harmonic transition-state theory on optB88-vdW//rev-vdW-DF2 predicts that the reaction Al(C2H5)(EtCp)* → Al(EtCp)* + C2H5* on Al/Ru-terminated RuAl(110) (remark: the same calculation in rev-vdW-DF2 missed its lab check on barriers; an adsorbate's ring lies on the surface, and has nearly left its metal) has a log10 k<sub>fwd</sub> (s⁻¹) at 200 °C of 6.3, a log10 k<sub>fwd</sub> (s⁻¹) at 300 °C of 7.2 and a log10 k<sub>fwd</sub> (s⁻¹) at 400 °C of 7.9.